DFT results

Q: What does PBEsol give for Tl impurity at the Σ9 (221)[1-10] symmetric tilt grain boundary in face-centered cubic Au (A = 0.77 nm² per solute) (remark: the same calculation in r2SCAN missed its lab check)?
A: The lowest segregation energy, referenced to a substitutional site in bulk Au (negative values favour segregation) is -0.45 eV.